Computed values

r²SCAN run on amorphous In-Ga oxide (In:Ga = 3:1), Ga atom (with a share of the trapped electrons; neighbours O at 1.84, 1.85 and 2.01 Å; nearest metal In at 2.68 Å; 1.64 Å from the defect) at an O vacancy (charge 0; the missing O was bonded to 2 In and 1 Ga; nearest metals In at 1.6 Å, Ga at 1.6 Å, In at 2.3 Å, In at 3.2 Å and Ga at 3.5 Å) (remark: not checked against measurements; a learned potential made the glass; with the core hole its sign may differ) finished: initial-state chemical shift of the Ga 1s binding energy from its mean in the defect-free film = 0.24 eV, Ga 1s binding energy shift in the initial-state approximation, relative to the same atom without the defect = 0.32 eV
r²SCAN run on amorphous Ga-Zn-O with Ga:Zn = 2:1, Ga atom (with a share of the trapped electrons; neighbours O at 1.84, 1.85 and 1.95 Å; nearest metal Ga at 2.43 Å; 1.62 Å from the defect) at an O vacancy (charge 0; the missing O was bonded to 2 Ga and 2 Zn; nearest metals Ga at 1.6 Å, Ga at 1.8 Å, Zn at 2.5 Å, Zn at 2.6 Å and Zn at 2.8 Å) (remark: not checked against measurements; a learned potential made the glass; with the core hole its sign may differ) finished: initial-state chemical shift of the Ga 1s binding energy from its mean in the defect-free film = -0.20 eV, Ga 1s binding energy shift in the initial-state approximation, relative to the same atom without the defect = 0.07 eV
r²SCAN run on amorphous Ga-Zn-O with Ga:Zn = 5:1, Ga atom (bonded to 4 O; 2.97 Å from the defect) at an O vacancy with one H 4.0 Å away (charge +1; as H on metal; the missing O was bonded to 3 Ga; the metals nearest to the vacant site are Ga at 1.7 Å, Ga at 2.1 Å, Ga at 2.4 Å, Ga at 3.0 Å and Ga at 3.4 Å) (remark: not checked against measurements; a learned potential made the glass; includes a lasting rearrangement of the glass; without the cell's charged background, about 0.2 eV higher per unit of positive charge; with the core hole its sign may differ) finished: initial-state chemical shift of the Ga 1s binding energy from its mean in the defect-free film = 0.25 eV, Ga 1s binding energy shift in the initial-state approximation, relative to the same atom without the defect = 0.43 eV
r²SCAN run on amorphous InGaZnO4 of low density (5.53 g/cm³), Ga atom (bonded to 5 O; 3.94 Å from the defect) at an O vacancy with one H 2.2 Å away (charge -1; as H on metal; the missing O was bonded to 2 In and 1 Ga; the metals nearest to the vacant site are In at 1.4 Å, In at 1.9 Å, Ga at 2.9 Å, Zn at 3.0 Å and Ga at 3.1 Å) (remark: not checked against measurements; a learned potential made the glass; it may ionize in a larger cell; metals trap two of the electrons, and in HSE06 such forms are almost never as stable as charge +1; without the cell's charged background, about 0.2 eV higher per unit of positive charge; with the core hole its sign may differ) finished: initial-state chemical shift of the Ga 1s binding energy from its mean in the defect-free film = -0.33 eV, Ga 1s binding energy shift in the initial-state approximation, relative to the same atom without the defect = -0.12 eV
r²SCAN run on amorphous Ga-Zn-O with Ga:Zn = 1:1, Ga atom (bonded to 4 O; 3.92 Å from the defect) at an O vacancy (charge 0; the missing O was bonded to 2 Ga and 1 Zn; nearest metals Ga at 1.4 Å, Zn at 1.8 Å, Ga at 2.0 Å, Zn at 3.1 Å and Zn at 3.2 Å) (remark: not checked against measurements; a learned potential made the glass; with the core hole its sign may differ) finished: initial-state chemical shift of the Ga 1s binding energy from its mean in the defect-free film = -0.38 eV, Ga 1s binding energy shift in the initial-state approximation, relative to the same atom without the defect = 0.03 eV
r²SCAN run on amorphous In-Ga-O with In:Ga = 1:5, Ga atom (bonded to 5 O; 2.52 Å from the defect) at interstitial H (charge +1; as a hydroxyl; nearest metals Ga at 2.4 Å, Ga at 2.5 Å, Ga at 2.6 Å, Ga at 3.0 Å and Ga at 3.4 Å) (remark: not checked against measurements; a learned potential made the glass; without the cell's charged background, about 0.2 eV higher per unit of positive charge; with the core hole its sign may differ) finished: initial-state chemical shift of the Ga 1s binding energy from its mean in the defect-free film = 0.47 eV, Ga 1s binding energy shift in the initial-state approximation, relative to the same atom without the defect = 0.17 eV
r²SCAN run on amorphous form of Ga2O3, Ga atom (bonded to 4 O; 2.74 Å from the defect) at an O vacancy (charge 0; the missing O was bonded to 3 Ga; nearest metals Ga at 1.6 Å, Ga at 1.6 Å, Ga at 2.7 Å, Ga at 3.1 Å and Ga at 3.6 Å) (remark: not checked against measurements; a learned potential made the glass; with the core hole its sign may differ) finished: initial-state chemical shift of the Ga 1s binding energy from its mean in the defect-free film = 0.51 eV, Ga 1s binding energy shift in the initial-state approximation, relative to the same atom without the defect = 0.21 eV
r²SCAN run on amorphous In-Ga oxide (In:Ga = 1:2), Ga atom (bonded to 4 O; 3.60 Å from the defect) at an O vacancy holding one H (charge +1; as H on metal; the missing O was bonded to 1 In and 2 Ga; nearest metals Ga at 1.7 Å, In at 2.0 Å, Ga at 2.6 Å, Ga at 3.3 Å and In at 3.4 Å) (remark: not checked against measurements; a learned potential made the glass; without the cell's charged background, about 0.2 eV higher per unit of positive charge; with the core hole its sign may differ) finished: initial-state chemical shift of the Ga 1s binding energy from its mean in the defect-free film = 0.45 eV, Ga 1s binding energy shift in the initial-state approximation, relative to the same atom without the defect = 0.06 eV
r²SCAN run on amorphous In-Ga-Zn oxide (In:Ga:Zn = 1:3:2), Ga atom (neighbours O at 1.82, 1.85 and 1.85 Å; H at 1.67 Å; nearest metal Ga at 2.98 Å; 1.67 Å from the defect) at an O vacancy holding one H (charge +1; as H on metal; the missing O was bonded to 3 Ga; nearest metals Ga at 1.8 Å, Ga at 1.8 Å, Ga at 3.3 Å, Ga at 3.4 Å and Ga at 3.4 Å) (remark: not checked against measurements; a learned potential made the glass; without the cell's charged background, about 0.2 eV higher per unit of positive charge; with the core hole its sign may differ) finished: initial-state chemical shift of the Ga 1s binding energy from its mean in the defect-free film = 0.79 eV, Ga 1s binding energy shift in the initial-state approximation, relative to the same atom without the defect = 0.24 eV
r²SCAN run on amorphous In-Ga-Zn oxide (In:Ga:Zn = 2:3:1), Ga atom (bonded to 5 O; 3.28 Å from the defect) at an O vacancy (charge 0; the missing O was bonded to 2 In and 1 Ga; nearest metals Ga at 1.5 Å, In at 2.4 Å, In at 2.5 Å, Zn at 2.9 Å and Ga at 2.9 Å) (remark: not checked against measurements; a learned potential made the glass; with the core hole its sign may differ) finished: initial-state chemical shift of the Ga 1s binding energy from its mean in the defect-free film = -0.31 eV, Ga 1s binding energy shift in the initial-state approximation, relative to the same atom without the defect = -0.03 eV
r²SCAN run on amorphous In-Ga oxide (In:Ga = 1:1), Ga atom (bonded to 4 O; to 5 O without the defect; 2.74 Å from the defect) at an O vacancy holding one H (charge -1; as H on metal; the missing O was bonded to 1 In and 3 Ga; nearest metals In at 1.5 Å, Ga at 1.7 Å, Ga at 2.1 Å, Ga at 2.7 Å and Ga at 3.0 Å) (remark: not checked against measurements; a learned potential made the glass; metals trap two of the electrons, and in HSE06 such forms are almost never as stable as charge +1; includes a lasting rearrangement of the glass; without the cell's charged background, about 0.2 eV higher per unit of positive charge; with the core hole its sign may differ) finished: initial-state chemical shift of the Ga 1s binding energy from its mean in the defect-free film = 0.14 eV, Ga 1s binding energy shift in the initial-state approximation, relative to the same atom without the defect = 0.02 eV
r²SCAN run on amorphous In-Ga-O with In:Ga = 2:1, Ga atom (bonded to 4 O; 2.44 Å from the defect) at an O vacancy (charge +2; the missing O was bonded to 2 In and 1 Ga; nearest metals In at 2.0 Å, In at 2.1 Å, Ga at 2.4 Å, In at 2.9 Å and Ga at 3.4 Å) (remark: not checked against measurements; a learned potential made the glass; includes a lasting rearrangement of the glass; without the cell's charged background, about 0.2 eV higher per unit of positive charge; with the core hole its sign may differ) finished: initial-state chemical shift of the Ga 1s binding energy from its mean in the defect-free film = 0.13 eV, Ga 1s binding energy shift in the initial-state approximation, relative to the same atom without the defect = 0.33 eV